Computed values

crystal & case & functional & remark & energy of the final state relative to the neutral passivated site alone and NH3 in the gas [eV] \\
\hline
a Si dangling bond (backed by two Si and one O) near the interface of HfO2 on Si(001) & 0.4 Å into the Si from interface 1, the upper (001) face of Si against HfO2, total charge 0, reaction: Si-H + NH3 → Si-NH2 + H2 & HSE & one path at one site in one model; the products have a lower arrangement; not checked against measurements & 0.42 \\
a Si dangling bond (backed by two Si and one O) near the interface of Al2O3 on Si(001) & 0.6 Å into the Si from interface 1, the upper (001) face of Si against Al2O3, total charge 0, reaction: Si-H + NH3 → Si-NH2 + H2 & HISS & one path at one site in one model; the bonds that change differ from those named; the products have a lower arrangement; not checked against measurements & 0.91 \\